Task: estimate the DFT-PBEsol result for a neutral O vacancy in KCu3O2 (R-3m) (24-atom cell, from the pure elements) (remark: doubtful).
Answer: formation enthalpy 3.0 eV

Task: estimate the RPBE result for V_Mg^{×} in Ba2Mg (I4/mcm) (24-site supercell, μ_Ba at the Ba-rich limit) (remark: doubtful: it includes the strain energy of another functional's geometry).
Answer: formation enthalpy 0.7 eV

Q: What does DFT-PBEsol give for V_Zr^{×} in SrZrPd2Sb2 (R3m) (24-atom cell, chemical potentials of the pure elements)?
A: The formation enthalpy is 3.3 eV.

Q: What does DFT (r2SCAN) give for V_Sn^{×} in Si2GeSn (P3m1) (36-atom cell, chemical potentials of the pure elements)?
A: The formation enthalpy is 3.0 eV.

Q: What does DFT (r2SCAN) give for N_i^{×} in Cu3Sn (P6_3/mmc) (24-site supercell, μ_Cu at the Cu-rich limit) (remark: doubtful: it includes the strain energy of another functional's geometry)?
A: The formation enthalpy is 2.5 eV.

Q: What does MACE-MPA-0 (machine-learned potential) give for Hf_Zr^{×} in HfZr4O10 (I4/m) (45-atom cell, chemical potentials of the pure elements)?
A: The formation enthalpy is -0.6 eV.

Task: estimate the PET-OMat-S (machine-learned potential) result for La_Ta^{×} (site 1 of 2) in LaLuTa2O8 (C2) (24-atom cell, chemical potentials of the pure elements).
Answer: formation enthalpy 4.4 eV

Q: What does DFT-PBEsol give for V_O^{×} (site 2 of 4) in NASICON-type PbTi4P6O24 (35-atom cell, chemical potentials of the pure elements)?
A: The formation enthalpy is 4.4 eV.

Task: estimate the DFT-PBEsol result for V_Si^{×} in willemite-II trisilicon tetranitride (28-site supercell, μ_Si at the Si-rich limit) (remark: doubtful: it includes the strain energy of another functional's geometry).
Answer: formation enthalpy 10.5 eV

Task: estimate the DFT-PBE result for V_N^{×} in LiSrN (P4_2/mmc) (24-atom cell, chemical potentials of the pure elements).
Answer: formation enthalpy 2.2 eV

Task: estimate the AM05 result for Al_Ga^{×} (site 1 of 2) in InGa2AlSb4 (R3m) (32-atom cell, chemical potentials of the pure elements) (remark: doubtful: it includes the strain energy of another functional's geometry).
Answer: formation enthalpy 0.1 eV

Q: What does DFT-PBEsol give for V_Zr^{×} in HfZrTi2N4 (Pmmm) (32-atom cell, chemical potentials of the pure elements)?
A: The formation enthalpy is 3.8 eV.

Task: estimate the DFT-PBE result for a neutral Rh vacancy in Zr2MoRh3 (R-3m) (24-atom cell, from the pure elements).
Answer: formation enthalpy 2.8 eV

Task: estimate the SevenNet-0+D3(BJ) (machine-learned potential) result for a neutral H interstitial in Ga3Al2BAsSb5 (P1) (24-atom cell, from the pure elements).
Answer: formation enthalpy -0.2 eV

Task: estimate the DFT (r2SCAN) result for Ge_Sn^{×} (site 1 of 4) in Sn4Ge7Si (P3m1) (36-atom cell, chemical potentials of the pure elements).
Answer: formation enthalpy -0.1 eV

Q: What does DFT-PBEsol give for Ti_Zr^{×} in ZrTiN2O (Cc) (30-atom cell, chemical potentials of the pure elements) (remark: doubtful: it includes the strain energy of another functional's geometry)?
A: The formation enthalpy is 1.2 eV.